Simulation summary

Compound, System, Functional, Remark, Transition-state energy relative to the separated reactants [eV], Energy barrier for the back reaction from the adsorbed product complex [eV]
α-quartz SiO2(10-10) with 7.6 vicinal silanols per nm², "etch step (*O)SiF3 + HF(g) + NH3(g) → *OH + NH3(g) + SiF4(g) (HF breaking the last Si-O back bond, with NH3 as the proton's relay; once the site has reacted with 2 HF), 1.31 nm² cell", RPBE//r2SCAN+rVV10, r2SCAN+rVV10 missed its lab check on barriers; a higher saddle may lie on the way, 0.62, 1.44